{"compound": "CoSi2(001) film on Si0.5Ge0.5(001) substrate, La on the Co site at the interface", "system": "sheet concentration of 0.81×10¹⁴ atoms/cm²", "method": "r²SCAN", "remark": "another sort of site lies lower; an idealized interface; this method failed its lab check", "ΔΦBn (doped − undoped) [eV]": -0.02}